Calculated properties

According to rev-vdW-DF2, a 2D sheet of alpha-molybdenum(IV) telluride (3 layers) (remark: doubtful) has a mh* (harmonic average over directions) of 1.962 mₑ.
According to DFT-PBEsol, a neutral oxygen-site vacancy (VO) (site 3 of 6) in tetragonal potassium tantalum niobium oxide K3TaNb2O9 (space group #99) (30-atom cell) has an average outward displacement of the defect's nearest neighbors of 0.079 angstrom and a maximum displacement of a host atom from its unrelaxed position of 0.148 angstrom.
According to PW91, cubic barium calcium ruthenium oxide BaCaRu2O6 (space group #225) has a DOS within ~0.4 eV of EF of 0.654 states/eV per atom.
According to BLYP, orthorhombic Ti2SiGe (space group #47) has a DOS within ~0.4 eV of EF of 0.614 states/eV per atom.
At the DFT-PBEsol level, Na6ZnGa2 (space group C2/m) shows a mean bond length at the Na site for 10-fold coordination of 3.360 angstrom.
At the DFT-PBEsol level, substitutional phosphorus on the silicon site (PSi) (next to 4 Sn) in rhombohedral SiSn (space group #160) (6.25% P) shows a DOS within ~0.4 eV of EF of 0.196 states/eV per atom.
At the HSE06@PBE level, α-caesium lead bromide shows a calculated band gap of 2.0 eV.
At the DFT-PBEsol level, TaNbSb2 (space group Imm2) shows a volume per atom of 21 Å³ per atom.
At the DFT-PBEsol level, the (010) surface of K4NaCl5 (space group Immm) (6.2 Å film) shows a VBM depth below vacuum of 6.2 eV.
At the rev-vdW-DF2 level, a 2D sheet of monoclinic hafnium tin selenide HfSnSe4 (space group #10) (3 layers) shows a DOS within ~0.2 eV of EF of 0.279 states/eV per atom.
According to DFT (LDA), the (11-20) surface plane of rhombohedral CdHgSSe (space group #160) (4.2 Å film) has a VBM depth below vacuum of 5.8 eV.
At the DFT (LDA) level, rhombohedral distrontium nitride (Sr2N) (space group #166) (remark: doubtful: it includes the strain energy of another functional's geometry) shows a ΔEf of -1.0 eV/atom.